Within r²SCAN, RuScBa<sub>2</sub>O<sub>6</sub> (#225) is found to have a lattice vibrational free energy at 50 K of 57 meV/atom, a lattice vibrational free energy at 100 K of 56 meV/atom, a lattice vibrational free energy at 200 K of 45 meV/atom, a lattice vibrational free energy at 298 K of 27 meV/atom, a lattice vibrational free energy at 600 K of -69 meV/atom and a lattice vibrational free energy at 1000 K of -251 meV/atom.